Within MACE-MPA-0 (machine-learned potential), SrAl2SnO6 (P4/mmm) is found to have a C44 of 34.90 GPa, a Hill-averaged Poisson ratio of 0.361, a longitudinal sound velocity v_l (polycrystalline) of 6.537 km/s, a polycrystalline shear wave velocity of 3.047 km/s and a Debye temperature from elastic constants of 461.3 K.

Cd2AsBr (P3m1) was studied in r2SCAN+rVV10 (remark: doubtful: the cell is unstable against strain in DFT), where its C44 equals 4.94 GPa, its Hill-averaged Poisson ratio equals 0.423, its longitudinal sound velocity v_l (polycrystalline) equals 2.774 km/s, its polycrystalline shear wave velocity equals 1.015 km/s and its Debye temperature from elastic constants equals 109.7 K.

Within MACE-MPA-0 (machine-learned potential), Hf2ZrSnO8 (#160) is found to have a C44 of 170.6 GPa, a Hill-averaged Poisson ratio of 0.322, a longitudinal sound velocity v_l (polycrystalline) of 6.522 km/s, a polycrystalline shear wave velocity of 3.343 km/s and a Debye temperature from elastic constants of 499.9 K.

Within EAM (force field), TaW2 (I4/mmm) is found to have a C44 of 132.8 GPa, a Hill-averaged Poisson ratio of 0.301, a longitudinal sound velocity v_l (polycrystalline) of 4.787 km/s, a polycrystalline shear wave velocity of 2.555 km/s and a Debye temperature from elastic constants of 334.1 K.

V6PN2 (#149) was studied in PET-OMAD-S (machine-learned potential), where its C44 equals 130.5 GPa.

Within GGA-PBE, Ni2AuSn (Fm-3m) is found to have a C44 of 60.84 GPa and a Hill-averaged Poisson ratio of 0.416.

Within rigid-ion Morse (force field), MgZn5O6 (#146) is found to have a C44 of 42.46 GPa, a Hill-averaged Poisson ratio of 0.381, a longitudinal sound velocity v_l (polycrystalline) of 6.068 km/s, a polycrystalline shear wave velocity of 2.661 km/s and a Debye temperature from elastic constants of 393.9 K.

Pd (Fm-3m) was studied in GGA-PBE, where its C44 equals 69.21 GPa. As measured, it has a C44 of 71.73 GPa (fcc, single crystal, 300 K, adiabatic).